Calculated properties

| compound | system | theory | remark | equilibrium charge state (E$_F$ at the VBM of bixbyite-phase In$_2$O$_3$) [e] | most stable charge state for E$_F$ at the bixbyite In$_2$O$_3$ CBM [e] |
|---|---|---|---|---|---|
| N on O's site with added H near the interface of amorphous Al2O3 on bixbyite In2O3(001) | 2.5 Å into the bixbyite In2O3 from interface 1 | HISS | one site in one model; shallow levels aren't counted; the passivant doesn't stay bonded at the defect; its depth differs with its charge | 4 | 0.00 |